DFT results

Ba2Mg14Pd3 in R-3m; r2SCAN; net spin moment: 0.00 Bohr magnetons per atom